RPBE//r2SCAN+rVV10 gives the reaction Si-H* + Ge(OEt)4 → Si-Ge(OEt)3* + EtOH (ligand exchange on a hydrogen-ended surface) on Si(100)-(2×1), with one H on each dimer atom (1.18 nm² cell) (remark: not checked against measurements) an energy change on reactant adsorption (adsorbed minus separated) of 0.46 eV, a reaction energy from separated reactants to separated products of 0.13 eV, a final-state energy with the by-product desorbed, referenced to the isolated reactants (best site found) of 0.11 eV, a net energy change for adsorption plus surface reaction, starting from separated reactants and excluding product desorption of 0.49 eV and a gaseous product desorption energy of -0.36 eV. PBEsol on rescaled r2SCAN geometries gives a freestanding 5.08-nm-thick (110)-oriented thin film of Ir-Al compound IrAl (Pm-3m) (number of atomic layers N = 24) (remark: this method missed its lab check on elements' work functions) a work function Φ of 5.13 eV. harmonic transition-state theory on r2SCAN+rVV10//rev-vdW-DF2 gives the reaction (CH3)2NNH2* → CH3N(CH2)NH2* + H* on Ir(111) precovered with 2.9 CH2CHCH2 per nm² (1.03 nm² cell) (remark: the same calculation in rev-vdW-DF2 missed its lab check on clean surfaces' barriers; the layer rearranges into a higher form than its reference, and a lower one may exist; may be too fast, as any rise to the separated fragments isn't counted) a log10(k1/s⁻¹), forward step, T = 200 °C of 8.2, a log10(k1/s⁻¹), forward step, T = 300 °C of 9.1 and a log10(k1/s⁻¹), forward step, T = 400 °C of 9.8. r2SCAN+rVV10 predicts that Zr(NEtMe)4 adsorbed on bare Pd(111) (non-dissociative adsorption, θ = 0.61 nm⁻²) has a shortest Zr_ads–Pd_surf bond distance of 2.79 Å, a shortest N_ads–Pd_surf bond distance of 2.18 Å, a largest Δr(Zr–N) upon adsorption of 0.135 Å, a largest Δr(C–N) upon adsorption of 0.029 Å and a largest change in carbon-carbon bond length on adsorption of -0.013 Å. rev-vdW-DF2 with HSE06 band edges gives a lanthanum dopant on a zinc site (La(Zn)) in Zn4SeS3 (P-43m) (ordered structure, atoms exchanged with the bulk elements) (remark: not converged with the cell's size; not checked against measurements) a formation energy ΔEf with the Fermi level at the center of the bandgap of -1.33 eV and a ground-state defect charge for EF − EV = Eg/2 of 1 e. rev-vdW-DF2 gives an ordered monolayer of the aminosilane C14H16F17NSi (O-H* + R-SiMe2(NMe2) → O-SiMe2R* + HNMe2, R = 1H,1H,2H,2H-perfluorodecyl) on hydroxyl-terminated α-Al2O3(1-102) (4.1 terminal + 4.1 bridging OH per nm²) (remark: this kind of calculation missed its lab check) a surface coverage giving the lowest energy per molecule, out of 2.05 and 2.74 of 2.05 molecules/nm². hybrid DFT (HSE06) gives an oxygen interstitial defect (O(i)) in Al4Sb3As (P-43m) (ordered phase of the alloy) (remark: a lower state may be missing; a charge may not be stable; a further charge may be stable; this method missed its lab check) a most positive stable charge state of 1 e. LC-ωPBE-D3(BJ)/SMD//B3LYP-D4 with no outer waters predicts that the aqueous conversion of [Hf(C2H4NO2)(C2H5NO2)(OH)(H2O)3]²⁺ (pentagonal bipyramidal, singlet, ligand bound by 1 amine N and 2 carboxyl O, protonated at amine N) to [Hf(C2H5NO2)2(OH)2(H2O)2]²⁺ (pentagonal bipyramidal, singlet, ligand bound by 3 carboxyl O, protonated at amine N ×2) (balanced by liquid water; ligand, in any protonation state: glycinate) (remark: not checked against measurements) has a standard Gibbs energy change at 25 °C of 1.4 kJ mol⁻¹. r2SCAN ΔSCF on r2SCAN+rVV10 geometries predicts that an In atom (in Cl3In; bonded to 3 Cl, and to Ge of the surface) of reacted InCl3 (inserted into a surface Ge-Si bond) on H-terminated Si0.5Ge0.5(100)-(2×1) (one H per dimer atom) (surface concentration Γ = 0.82 nm⁻²) (remark: its lab check passed, but had no case like this; one random arrangement of the alloy; its calibration, in a metal, may not carry over; other products may be lower) has an In 3d5/2 core-level binding energy (CLBE, from the surface's pre-adsorption vacuum level, aligned to one measured peak) of 449.60 eV. DFT (r2SCAN) gives an α-In2Se3-type monolayer of AlInSeTe2 (Te-Al-Se-In-Te from the bottom) (the polar form is the one with its fourfold metal below, in a form that is polar, but stacked as AbBaC, on its own relaxed lattice) (remark: not checked against measurements) an energy measured from that of the polar configuration of 9.88 meV per 5-atom cell. RPBE//rev-vdW-DF2 predicts that NH2 adsorbed on Mo(110) precovered with 1.7 acac per nm² (1.75 nm² cell, acac: acetylacetonate) (remark: the same calculation in rev-vdW-DF2 missed its lab check on clean surfaces; the search may have missed a lower arrangement of the layer; the clean surface's cell may differ in width) has a ΔE_ads relative to the clean surface (positive = weaker adsorption) of 0.12 eV. DFT (r2SCAN) predicts that an In atom (bonded to 5 O; to 6 O without the defect; 2.37 Å from the defect) at an O vacancy holding one H (charge +1; as H on metal; the missing O was bonded to 1 In and 3 Zn; nearest metals Zn at 1.9 Å, Zn at 1.9 Å, In at 2.4 Å, Zn at 2.8 Å and In at 3.0 Å) in amorphous In-Zn-O with In:Zn = 1:2 (remark: not checked against measurements; a learned potential made the glass; includes a lasting rearrangement of the glass; without the cell's charged background, about 0.2 eV higher per unit of positive charge; with the core hole its sign may differ) has an initial-state contribution to the In 1s binding energy shift from the average over In atoms in the defect-free film of 0.13 eV and an initial-state ΔBE(In 1s) vs. the same atom without the defect of 0.11 eV.